DFT results

NiTeSe₄ (P1̄) / rVV10 / V/N 23.8 Å³/atom
InGaSTe (P3m1) / PET-OMat-S+D3(BJ) (machine-learned potential) / frequency of the highest optical mode at Γ in the computed cell 263.1 cm⁻¹
ZnCdTe₂ (Pmn2₁) / bond-order (force field) (remark: doubtful: it relaxed to a cell whose proportions differ from the given one's by over 8%) / V/N 32.6 Å³/atom
KAlSbH (R3m) / PBEsol (remark: doubtful) / hole effective mass m_h* harmonically averaged over directions 0.267 m_e
WSi₃C₄ (Amm2) / r2SCAN / longest Si bond length in the first coordination shell 1.967 Å
NaLi₃TiS₄ (P4̄3m) / LDA / hole effective mass m_h* harmonically averaged over directions 1.727 m_e
IrNiGeSi (Pmc2₁) / SevenNet-0 (machine-learned potential) (remark: doubtful: it relaxed to a cell whose proportions differ from the given one's by over 8%) / formation energy -0.47 eV/atom
FeRu₃Al₄ (P4/mmm), on the lattice of FeNi3Al4 / PBEsol / softest optical mode frequency at q = 0 (negative if unstable) 124.6 cm⁻¹